Task: estimate the r²SCAN shifted to the HSE06 gap result for CsRb3Tl2F6 in C2/m.
Answer: long-wavelength refractive index 1.64, electronic dielectric constant 2.70, refractive index at a wavelength of 589 nm 1.67, long-wavelength birefringence 0.016, 589 nm birefringence 0.020 and reciprocal dispersive power 34

Q: What does r²SCAN+rVV10 shifted to the HSE06 gap give for RbCuGa2Cl8 in P-3?
A: The long-wavelength refractive index is 1.77, the electronic dielectric constant is 3.13, the refractive index at a wavelength of 589 nm is 1.80, the long-wavelength birefringence is 0.014, the 589 nm birefringence is 0.016 and the reciprocal dispersive power is 34.